First-principles data

monoclinic Sn2Ge2Si9C [Cm, no. 8] was studied in PBEsol, where its compression modulus equals 83 GPa.
tetragonal Fe2Pd3Au [P4/mmm, no. 123] was studied in PBEsol, where its compression modulus equals 191 GPa.
Within PBEsol, tetragonal Ta8Nb [I4/mmm, no. 139] is found to have a compression modulus of 204 GPa.
Experimentally, C (Fd-3m) has a bulk modulus of 442 GPa (cubic, 298 K). C [Fd-3m] was studied in PBEsol, where its compression modulus equals 452 GPa.